Ba3CoFeO7 in Cm by r2SCAN+U => mass density 5.29 g/cm^3, energy above the convex hull of competing phases 112 meV per atom
KAgPdF6 in P312 by r2SCAN+rVV10 => mass density 4.08 g/cm^3, energy above the convex hull of competing phases 54 meV per atom, cohesive energy (E_coh) 3.39 eV per atom
alpha-ruthenium tetraphosphide in P21/c by r2SCAN+rVV10 => mass density 4.85 g/cm^3, energy above the convex hull of competing phases 16 meV per atom, cohesive energy (E_coh) 4.70 eV per atom; vs measured: density 4.86 g/cm³ (r (CdP4 type), 298 K, X-ray density)
rubidium nickel trichloride in Pm-3m by r2SCAN+U+rVV10 => mass density 3.68 g/cm^3, energy above the convex hull of competing phases 44 meV per atom